Calculated properties

Q: What does r²SCAN+rVV10 give for a top In atom (originally bonded to 3 O and 3 F) carrying 2 OH (the surface has 2 F fewer) on F-covered bixbyite In2O3(111) with 3.4 F atoms per nm² (1.78 nm² supercell)?
A: The Bader charge of the In atom is 1.99 e, the total Bader charge of the ligands is -1.34 e, the outward displacement of the In atom is 0.03 Å, the length of the In atom's shortest bond to the surface is 2.12 Å and the number of the In atom's remaining bonds to the surface is 4.